| Formula | Symmetry | Functional | Result |
|---|---|---|---|
| RbKCdPb | Ama2 | DFT-r2SCAN | electron density of states mass 0.80 m_e; effective density of conduction states at 300 K 1.8e+19 per cm³; distance to the next conduction band 0.19 eV; hole mass 0.89 m_e; hole density of states mass 1.1 m_e; effective density of valence states at 300 K 2.8e+19 per cm³ |
| monoclinic MnGa₂I₈ | C2/m, #12 | r2SCAN+U+rVV10 | electron density of states mass 0.93 m_e; effective density of conduction states at 300 K 2.3e+19 per cm³; distance to the next conduction band of its spin 0.49 eV; hole mass 4.0 m_e; hole density of states mass 6.6 m_e; effective density of valence states at 300 K 4.3e+20 per cm³ |